First-principles data

Within GGA-PBEsol, Pt2Co2GeSi3 (Pm) is found to have a density of 10.30 g/cm³, a mean nearest-neighbour distance of 2.298 Å, a unit cell dimension a of 5.297 Å, a b-axis length of 3.391 Å, a c-axis lattice parameter of 5.969 Å and a cell angle beta (conventional cell) of 90.57 °.